## tetragonal Cr1 Pd6 Zn1 in P4/mmm, No. 123, magnetic ordering: 120° spiral
GGA-PBEsol results
remark: doubtful
relative energy (ferromagnetic start = 0): -33.09 meV per Cr atom

## rhombohedral C7 Cr3 Ta4 in R3, No. 146, ++− spin pattern
AM05 results
remark: doubtful: it includes the strain energy of another functional's geometry
relative energy (ferromagnetic start = 0): 9.089 meV per Cr atom

## monoclinic Cr1 Te2 in C2/m, No. 12, ++− spin pattern
DFT-LDA results
remark: doubtful
relative energy (ferromagnetic start = 0): 40.84 meV per Cr atom

## B20 CrGe, noncollinear tetrahedral spin configuration
r²SCAN results
remark: doubtful
relative energy (ferromagnetic start = 0): -64.41 meV per Cr atom

## orthorhombic Cr1 O4 Pd1 in Cmmm, No. 65, magnetic ordering: 120° spiral
DFT-LDA results
remark: doubtful: it includes the strain energy of another functional's geometry
relative energy (ferromagnetic start = 0): 10.17 meV per Cr atom

## CrPSiO in Pmc21, spins up-up-down-down
GGA-PBEsol results
remark: doubtful
relative energy (ferromagnetic start = 0): -91.09 meV per Cr atom

## rhombohedral Cr1 N2 W1 in R3m, No. 160, magnetic ordering: 120° spiral
GGA-PBEsol results
remark: doubtful
relative energy (ferromagnetic start = 0): -179.9 meV per Cr atom

## orthorhombic As1 Cr1 Se1 in Pca21, No. 29, up-up-down-down magnetic structure
HSE results
remark: doubtful: the k-mesh, or the interpolation on it, may be too coarse
relative energy (ferromagnetic start = 0): 40.45 meV per Cr atom

## cubic Cr1 Rh3 in Pm-3m, No. 221, noncollinear tetrahedral spin configuration
DFT-LDA results
remark: doubtful
relative energy (ferromagnetic start = 0): 78.61 meV per Cr atom